a-InGaZnO4 at a low density of 5.53 g/cm³, O atom (bonded to 2 In and 1 Ga; to 2 In, 1 Ga and 1 Zn without the defect; 3.00 Å from the defect) at interstitial H (charge +1; as a hydroxyl; nearest metals In at 2.6 Å, In at 2.7 Å, Zn at 2.8 Å, Zn at 3.0 Å and In at 3.1 Å)
functional: r²SCAN
remark: not checked against measurements; a learned potential made the glass; without the cell's charged background, about 0.2 eV higher per unit of positive charge; with the core hole its sign may differ
initial-state ΔBE(O 1s) vs. the O mean in the defect-free film: -0.06 eV
defect-induced initial-state shift in the O 1s binding energy of the same atom: -0.24 eV